Calculations on the initial uptake of bis(cyclopentadienyl)cobalt after the inhibitor acetic acid (100 Pa; a layer with a one-molecule gap in each cell wherever it stays) on clean Cu(111) vs. amorphous SiO2 with 4.1 OH/nm² (under 10 Pa of precursor) with transition-state theory on r2SCAN+rVV10 (no better than guessing on published processes) (remark: this method missed its lab check on sticking probabilities; first steps on ideal surfaces, not a film's selectivity; one patch of a glass that a learned potential made; the slab has a lower form; this approach missed its lab check on selectivity; uptake on Cu(111) is rough) yield an orders of magnitude by which uptake on Cu(111) is faster than on SiO2 at 150 °C of -1.1 and an orders of magnitude by which uptake on Cu(111) is faster than on SiO2 at 250 °C of -1.0.